Simulation summary

When trigonal InSiS3 [P-31m] is calculated with HSE06+D3, the volume is 20.8 Å³ per atom.